Computed values

Task: estimate the LDA result for CoCu in P-6m2, #187 (+0.75% (10-10) biaxial strain).
Answer: calculated E$_{gap}$ 0.00 eV

Task: estimate the LAK result for Ba2CeMoSe6 in P4/mmm (remark: doubtful: it includes the strain energy of another functional's geometry).
Answer: ΔH$_{f}$ -1.39 eV per atom

Q: What does PET-MAD-S 1.6 (machine-learned potential) give for ZrSiGe$_{2}$ in P3m1, #156?
A: The cell volume per atom is 25.3 A^3/atom.

Q: What does PBE give for NaCa2LaTi4O12 in P-42m (+1.6% biaxial strain in the (100) plane, other dimensions held)?
A: The hole conductivity effective mass (directional harmonic mean) is 1.861 m₀, the strain energy is 7.584 meV atom⁻¹ and the mean in-plane normal stress in the tension-positive convention is 6.258 GPa.

Task: estimate the PBEsol result for Nb3CrC2 in Cm (on the lattice of Nb3WC2).
Answer: avg. NN distance r$_{NN}$ 2.100 Å and mean distance d$_{avg}$ of the 3 nearest atoms from the Cr site 2.026 Å

Task: estimate the SevenNet-l3i5 (machine-learned potential) result for Ge2SeSO6 in Pm, no. 6 (remark: doubtful: it relaxed to a cell whose proportions differ from the given one's by over 8%).
Answer: bulk modulus K 9 GPa

Task: estimate the PBE result for ScTaAl$_{2}$ in Pmn2$_{1}$, #31 (+2% (001) biaxial strain).
Answer: calculated E$_{gap}$ 0.00 eV

Q: What does PBEsol give for HfZrNbN$_{3}$ in P-3m1, #164 (-3% (0001) biaxial strain)?
A: The electronic DOS in a window of about ±0.4 eV centered on the Fermi energy is 0.322 states/eV per atom, the strain energy is 30.26 meV atom⁻¹ and the mean in-plane normal stress in the tension-positive convention is -14.70 GPa.

Q: What does r2SCAN give for SnGe$_{2}$S$_{3}$ in Cm, #8?
A: The calculated lowest direct band-gap energy E$_{dir}$ is 1.278 eV.

Q: What does EAM (force field) give for TiMoCoAl in Pmmm, #47 (-1.5% (010) biaxial strain) (remark: doubtful: it relaxed to a cell whose proportions differ from the given one's by over 8%)?
A: The cell volume per atom is 15.3 A^3/atom.

Task: estimate the PBEsol result for In$_{3}$GaNSb$_{3}$ in Pmm2, #25.
Answer: ΔH$_{f}$ 0.14 eV per atom

Q: What does PET-OMat-S (machine-learned potential) give for GaIn$_{2}$BBi$_{4}$ in P3m1, #156?
A: The ΔH$_{f}$ is 0.38 eV per atom.

Q: What does PW91 give for a freestanding sheet of InS (ε$_{biax}$ = -0.5% in plane)?
A: The electron affinity χ is 3.74 eV.

Q: What does PBE+D3(BJ) give for W$_{2}$MoReS$_{8}$ in P3m1, #156 ((0001) biaxial strain, ε$_{∥}$ = -2.4%, ε$_{⊥}$ = 0)?
A: The electronic DOS in a window of about ±0.4 eV centered on the Fermi energy is 0.220 states/eV per atom, the strain energy is 15.29 meV atom⁻¹ and the mean in-plane normal stress in the tension-positive convention is -6.334 GPa.

Task: estimate the PBE result for Lu$_{2}$Mn$_{3}$Co$_{4}$C$_{3}$ in P6/mmm, #191.
Answer: total magnetic moment per atom 0.56 Bohr magnetons per atom

Task: estimate the PBEsol result for Fe$_{2}$CoPd in R-3m, #166 (remark: doubtful).
Answer: electronic DOS in a window of about ±0.2 eV centered on the Fermi energy 1.151 states/eV per atom and spin polarization near the Fermi level -71.00 %